Calculated properties

[HSE06] ferroelectric orthorhombic HfO2, complex of a Mg-for-Hf substitution and a C-for-O substitution (Mg_Hf–C_O), charge +1, spin 1/2, on the O site with 3 Hf at a mean 2.10 Å, about C1 symmetry, nucleus: O with 1 C at 1.41 Å, 2 Hf at 2.16 to 2.32 Å and 1 Mg at 2.34 Å, 1.41 Å from the atom with the most spin (remark: the electron may be partly the host's own): net p spin on the atom (in its PAW sphere) = 0.053 electrons
[RPBE//rev-vdW-DF2] Al(C2H5)(CH3O)* → Al(C2H5)* + CH3O* on D0₂₃ ZrAl3(110) (Al-terminated) (remark: this method puts whole depositions too far uphill): reaction energy (each species adsorbed separately) = 0.06 eV
[CCSD(T)//ωB97X-D3(BJ)] gas-phase dissociative ionization e⁻ + GaMe3(NCMe) → GaMe3 + MeCN⁺ + 2 e⁻, NCMe: acetonitrile (remark: not checked against measurements): thermochemical threshold energy at 0 K = 12.60 eV
[PBE0-D3(BJ)//ωB97X-D3(BJ)] gas-phase dissociative ionization e⁻ + ZrH(iPr)3 → Zr(iPr)3 + H⁺ + 2 e⁻ (remark: not checked against measurements): thermochemical threshold energy at 0 K = 16.77 eV
[PBEsol] amorphous SiO2 with 4.1 OH/nm², band of the Si-O stretch of OH bonded to Si (mixed with the bend of OH bonded to Si; motion of the slab's own bonds; the higher in wavenumber of 2 such; one mode per cell) at the reacting site before the step O-H* + Hf(NEtMe)4 → O-Hf(NEtMe)3* + HNEtMe, cell area 1.5 nm² (remark: such values missed their lab check in r2SCAN+rVV10; one small patch, and a learned potential made the glass): harmonic wavenumber = 1057 cm-1
[rev-vdW-DF2//r2SCAN+rVV10] AlN(0001) with three F for every four top Al atoms, ligand transfer F* + BCl3 → Cl* + BFCl2, which hands Cl to a top Al atom (originally bonded to 3 N and 3 F), 1.33 nm² surface cell (remark: r2SCAN+rVV10 missed its lab check on barriers; a higher saddle may lie on the way; the polar slab has an unscreened field): activation barrier (from the adsorbed state) = 0.55 eV, transition-state energy (relative to the separated reactants) = -1.27 eV, reverse barrier (from the adsorbed products) = 0.62 eV
[r2SCAN+rVV10//rev-vdW-DF2] SiH2I2(a) → SiH2I(a) + I(a) on Si-terminated NbSi2(10-12) predosed to a coverage of 9.1 Cl atoms/nm², surface cell area 1.53 nm² (remark: the same calculation in rev-vdW-DF2 missed its lab check on clean surfaces' barriers; the surface itself rearranges; the layer rearranges into a lower form than its reference; it may split as it lands; the layer has a lower arrangement that the search missed; counts from the reactant's rearranged layer; the top may be too high, as its layer is in a higher form than the reactant's; the search may have missed a lower arrangement of the layer; may include a further rebuilding of the surface): activation barrier from the adsorbed reactant = 3.19 eV
[r2SCAN] amorphous In-Ga-Zn oxide (In:Ga:Zn = 2:1:1), O atom (bonded to 3 In and 1 Ga at 1.92 to 2.36 Å), defect-free, quenched sample 8 (remark: such values missed their lab check; a learned potential made the glass; the sign means little, as η is near 1): quadrupole coupling C_Q of ¹⁷O = 3.46 MHz, field-gradient asymmetry η = 0.99
[PBEsol on HSE06 geometries] amorphous SiO2 on amorphous InGaZnO4 (model 2), O vacancy with added N (charge 0; spin moment 1 μB; 1.8 Å into the amorphous SiO2 from the interface; nearest its centre are N at 0.0 Å, Si at 1.7 Å and In at 2.1 Å) in a stack (remark: atoms' shifts narrowly missed their lab check; one small model of the interface): initial-state Si 2p binding-energy shift caused by the defect (one atom 1.7 Å from the defect's centre) = 0.08 eV, initial-state In 3d binding-energy shift caused by the defect (one atom 2.1 Å from the defect's centre) = -0.10 eV, initial-state O 1s binding-energy shift caused by the defect (one atom 2.7 Å from the defect's centre, the 3rd highest in value of 3 sorts there) = 0.08 eV, initial-state O 1s binding-energy shift caused by the defect (one atom 2.7 Å from the defect's centre, the 2nd highest in value of 3 sorts there) = 0.16 eV, initial-state O 1s binding-energy shift caused by the defect (one atom 2.7 Å from the defect's centre, the highest in value of 3 sorts there) = 0.22 eV, initial-state O 1s binding-energy shift caused by the defect (one atom 2.8 Å from the defect's centre) = 0.06 eV
[r2SCAN+rVV10//rev-vdW-DF2] reaction Al(CH3CH(CH2)CH3)Cl* → AlCl* + CH3CH(CH2)CH3* on Al/Cu-terminated θ-CuAl2(101) (remark: this method puts whole depositions too far uphill): reaction energy (each species adsorbed separately) = -0.04 eV
[RPBE on rescaled r2SCAN geometries] Ti2CN (space group I41/amd), Cl trapped at a vacancy of Ti (remark: not checked against measurements; the lowest interstitial has a host atom off its site, which may take a high barrier to reach; in the undisturbed crystal it would dissolve less, bind to vacancies much more strongly and perhaps move faster; the small cell strains the interstitial, raising its energy): log10 of the vacancies per host atom needed to trap half of the Cl (100 °C) = -72.5, log10 of the vacancies per host atom needed to trap half of the Cl (400 °C) = -40.3, log10 of the vacancies per host atom needed to trap half of the Cl (800 °C) = -25.3
[ωB97M-V//ωB97X-D3(BJ)] gas-phase ligand exchange ScCp2Cl + AlCl3 → ScCpCl2 + AlCpCl2 (remark: not checked against measurements): reaction enthalpy at 298 K = 52.9 kJ/mol, Gibbs energy of reaction at 100 °C and 1 bar = 40.0 kJ/mol, Gibbs energy of reaction at 200 °C and 1 bar = 36.9 kJ/mol, Gibbs energy of reaction at 300 °C and 1 bar = 33.9 kJ/mol, Gibbs energy of reaction at 400 °C and 1 bar = 30.9 kJ/mol
[HSE06] alpha-Al2O3, complex of a Zn-for-Al substitution and a C-for-Al substitution (Zn_Al–C_Al), charge +3, spin 3/2, about C3 symmetry, nucleus: Al with 6 O at 1.81 to 1.98 Å, 1.94 Å from the atom with the most spin, mean of 3 alike (remark: a state with opposed spins is lower; the ground state is unsure): quadrupole coupling eQVzz/h of ²⁷Al = 7.40 MHz, field-gradient asymmetry η = 0.45, net spin on the atom (in its Voronoi cell) = -0.005 electrons, net s spin on the atom (in its PAW sphere) = -0.002 electrons, net p spin on the atom (in its PAW sphere) = -0.003 electrons, net d spin on the atom (in its PAW sphere) = -0.001 electrons
[HSE06 on r2SCAN geometries] amorphous mixed oxide of indium, gallium and zinc in the atomic proportions 1:4:1, Zn atom (bonded to 4 O at 1.85 to 2.10 Å), quenched, defect-free, sample ID 3 (remark: such values missed their lab check; a learned potential made the glass): quadrupole coupling C_Q of ⁶⁷Zn = -35.4 MHz
[LAK ΔSCF on r2SCAN geometries] slab of orthorhombic Hf0.5Zr0.5O2 between the (001) faces of two tungsten electrodes, with a further 6.0 O atoms per square nanometre, O atom (bonded to 2 Zr at 2.13 to 2.23 Å and 2 Hf at 2.16 to 2.23 Å; 2.8 Å from the defect's centre; 4.1 Å into the orthorhombic Hf0.5Zr0.5O2 from the electrode's outer plane that the polarization points towards) at interstitial F (2.5 Å into the orthorhombic Hf0.5Zr0.5O2 from the electrode's outer plane that the polarization points towards) in a stack (remark: atoms' shifts narrowly missed their lab check; one small model of the interface; the stack has a lower, rebuilt form; includes a wider rearrangement of the stack; the oxide's binding energies are probably too high): core-level O 1s binding energy (from the Fermi level, calibrated to one measured line) = 530.87 eV
[RPBE//r2SCAN+rVV10] HfO2(-111) (monoclinic, fluorinated surface, 18.3 F/nm²), reaction Hf(dmae)2* + F* + Hdmae(g) → Hf(dmae)3* + HF(g) (dmae = 2-dimethylaminoethoxide) at a top Hf atom (originally bonded to 6 F; already out on the surface, 6.3 Å from its lattice site), reconstructed surface, 1.31 nm² cell (remark: not checked against measurements; crowded by its periodic images; includes a rearrangement of the surface; the surface has many rebuilt forms, and lower ones may exist; the surface is metastable, as it has a lower form): reaction energy of the ligand's uptake = 0.99 eV
[r2SCAN] monoclinic ZrO2 (space group P21/c), Cl on O's site next to Si on Zr's site, in its lowest form at each charge (remark: not checked against measurements): transition level above valence band (+1/-1) = 4.10 eV, pressure coefficient of the transition level's height above the valence band (+1/-1) = 5 meV/GPa, pressure coefficient of the transition level's depth below the conduction band (+1/-1) = -4 meV/GPa
[PBEsol on HSE06 geometries] HfSiO4 (space group I41/amd), Al on Si's site next to Ti on Hf's site, charge +2, spin 3/2, about C1 symmetry, nucleus: Al with 4 O at 1.69 to 1.81 Å, part of the defect, 1.81 Å from the atom with the most spin (remark: the isotropic part lacks core polarization): isotropic ²⁷Al hyperfine coupling a = -11.8 MHz, axial ²⁷Al hyperfine coupling b (A∥ = a + 2b) = -0.32 MHz
[rev-vdW-DF2] reaction Co(iPr-amd)2(g) + 4 SiH3Cl(g) → CoSi2(s) + 2 HiPr-amd(g) + 2 SiCl2(g) + 5 H2(g), HiPr-amd: N,N'-diisopropylacetamidine, iPr-amd: N,N'-diisopropylacetamidinate (remark: this method missed its lab check, putting depositions too far uphill): electronic reaction energy = -1.04 eV, reaction free energy with each gas at 1 bar (200 °C) = -3.60 eV, reaction free energy with each gas at 1 bar (300 °C) = -4.11 eV, reaction free energy with each gas at 1 bar (400 °C) = -4.63 eV
[B3LYP-D4/C-PCM] first transition state in the aqueous cleavage of the Ge-O bond of Ge(GeH3)2(OH)-OGeH3 (a cluster model of germanium's native oxide) by OH⁻, 3 further explicit waters, etchant at 1 mol/L, associative path; at this point: Ge-O forms and H transfer: Ge-O distance (bond to the leaving group) = 1.858 Å, magnitude of the imaginary frequency = 586 cm-1, Ge-O distance (forming bond) = 2.743 Å, angle between the forming bond and the bond to the leaving group = 179 degrees
[harmonic transition-state theory on rev-vdW-DF2] reaction Ti(N(CH3)2)2Cl2* + H* → Ti(N(CH3)2)2Cl* + HCl* on Si/Ti-terminated Ti5Si3(0001) (remark: this method missed its lab check on barriers; the program warned about an electronic state; the path's real top is probably higher; probably too high; only an estimate, as no saddle converged): log10 of the forward rate constant in s⁻¹ (200 °C, per site at unit coverages) = -14.5, log10 of the forward rate constant in s⁻¹ (300 °C, per site at unit coverages) = -9.1, log10 of the forward rate constant in s⁻¹ (400 °C, per site at unit coverages) = -5.3, log10 of the backward rate constant in s⁻¹ (300 °C, per site at unit coverages) = 9.0
[RPBE ΔSCF on r2SCAN+rVV10 geometries] Ru(0001), with a quarter layer of O in hcp hollows (2×2), C atom (bonded to H and 2 C) of intact adsorbed 2,2,6,6-tetramethyl-3,5-heptanedione (enol), coverage 0.57 per nm² (remark: its lab check passed, but had no case like this): core-level C 1s binding energy (from the Fermi level, calibrated to one measured line) = 284.07 eV
[r2SCAN-D4/SMD//B3LYP-D4] Si-H cleavage reaction between the F⁻ anion and silicon in aqueous media (cluster model: Si(SiH3)3-H), 6 additional explicit water molecules, 1 M etchant, associative mechanism (remark: this method missed its lab check; the change with temperature is unreliable): log10 of the Eyring rate per bond in s⁻¹ (80 °C, 1 mol/L of etchant) = -4.0
[LAK on r2SCAN geometries] a-InGaZnO4 model prepared by cooling at 3 K/ps, nearest metal to an H on metal at an O vacancy holding one H (charge -1; with two electrons trapped on metals) (remark: such values missed their lab check, which had only other elements; a learned potential made the glass; some sites may ionize in a larger cell; most sites are probably less stable than at charge +1): size of the quadrupole coupling C_Q of ¹¹⁵In (mean over 6 sites where that is In) = 280 MHz, size of the quadrupole coupling C_Q of ¹¹⁵In (lowest of 6 sites where that is In) = 169 MHz, size of the quadrupole coupling C_Q of ¹¹⁵In (highest of 6 sites where that is In) = 353 MHz, scatter (1σ) of the size of the quadrupole coupling C_Q of ¹¹⁵In (over 6 sites where that is In) = 67 MHz
[r2SCAN+rVV10//rev-vdW-DF2] the reaction CH3CHCH3* → CH3CCH3* + H* on Mo/Si-terminated tetragonal MoSi2(110) (remark: not checked against measurements): reaction energy (each species adsorbed separately) = 0.03 eV
[PBEsol ΔSCF on r2SCAN+rVV10 geometries] hydrogen-passivated Si0.5Ge0.5(100)-2×1 surface (one H on each dimer atom), C atom (in C2H2; bonded to H and C, and to Si of the surface) of reacted C2H2 (inserted into a surface Ge-Si bond), surface coverage 0.82 nm⁻² (remark: one random arrangement of the alloy; other products may be lower; less sure, as electrons probably drifted into a level that the hole pulls down): core-level C 1s binding energy (from the vacuum level of the adsorbate-free surface, calibrated to one measured line) = 288.46 eV
[PBEsol on r2SCAN geometries] Sc-Al compound ScAl (space group Pm-3m), Cr diffusion by exchange with a vacancy, substitutional on the Al site, paired with V_Al (remark: not checked against measurements; the whole cell distorts, so it may depend on the cell's size; an upper bound; activation energies built on it missed their lab check): migration barrier (in all three dimensions) = 2.66 eV, top of the highest hop in which the guest moves (above the lowest guest-vacancy pair) = 1.73 eV
[HSE06 on r2SCAN geometries] 3C-SiC crystal (F-43m) with 1.8×10²¹ indium atoms per cubic centimeter incorporated on 3.7% of its carbon sites, periodic charge-neutral doping, pristine r2SCAN lattice constants, SOC not included (remark: not checked against measurements; dopant states pin the Fermi level, so the carrier count is an estimate): mean energy of the minority-spin In p level in the conduction band (above the valence band edge) = 2.58 eV, bottom of the minority-spin In p level in the conduction band (above the valence band edge) = 2.58 eV, top of the minority-spin In p level in the conduction band (above the valence band edge) = 2.58 eV, filling of the minority-spin In p level in the conduction band = 2.0 %, share on In of the minority-spin In p level in the conduction band = 29 %
[optB86b-vdW] bilayer of boron phosphide on MoSSe (Se-Mo-S from the bottom) in AbA Cb stacking, site order bottom to top, uppercase = anion, coherently strained layers (remark: not checked against measurements): valence band maximum relative to the vacuum above = -5.356 eV, conduction band minimum relative to the vacuum above = -4.388 eV
[r2SCAN on r2SCAN+rVV10 geometries] vitreous Ta2O5, one triplet O2 molecule, most stable site in a single supercell, center 2.5 Å from the nearest unperturbed host atom, shortest guest–host distance d(O–O) = 2.65 Å (remark: not checked against measurements; a learned potential made the glass; the search can miss sites where the gas takes an electron or reacts): solution energy (from the free gas, negative if bound) = 0.07 eV
[r2SCAN on HSE06 geometries] diamond cubic Si (space group Fd-3m), Be on Si's site, charge -1, spin 1/2, about Cs symmetry, nucleus: Si with 4 Si at 2.36 to 2.37 Å, 5.8 Å from the atom with the most spin (remark: probably depends on the cell's size; the isotropic part lacks core polarization): isotropic ²⁹Si hyperfine coupling a = -10.7 MHz, axial ²⁹Si hyperfine coupling b (A∥ = a + 2b) = -3.89 MHz
[RPBE//r2SCAN+rVV10] LiF(100) surface, ligand transfer F* + BF2Cl → Cl* + BF3, which hands Cl to a top Li atom (originally bonded to 5 F), 1.18 nm² surface cell (remark: r2SCAN+rVV10 missed its lab check on barriers; a lower path may exist; the saddle may be that of another motion): activation barrier (from the adsorbed state) = 1.41 eV, transition-state energy (relative to the separated reactants) = 1.29 eV, reverse barrier (from the adsorbed products) = 0.40 eV